Calculated properties

| formula | space group | functional | V/N [Å³/atom] |
|---|---|---|---|
| S$_{2}$SeSn$_{3}$ | P$\bar{3}$m1, trigonal | MACE-MPA-0 (machine-learned potential) | 26 |
| O$_{6}$PbSr$_{2}$Ti | P4/mmm, tetragonal | PBEsol | 13 |